{"compound": "diamond cubic Si", "system": "Zn–Co defect pair (Zn_Si–Coᵢ), charge 0, spin 1/2, about Cs symmetry, nucleus: Si with 3 Si at 2.33 to 2.37 Å, 1 Zn at 2.44 Å and 1 Co at 2.64 Å, 2.64 Å from the atom with the most spin, mean of 2 alike", "method": "PBEsol on HSE06 geometries", "remark": "the ground state is unsure; may be spin-contaminated; the isotropic part lacks core polarization", "isotropic ²⁹Si hyperfine coupling a [MHz]": -45.3, "axial ²⁹Si hyperfine coupling b (A∥ = a + 2b) [MHz]": -6.91}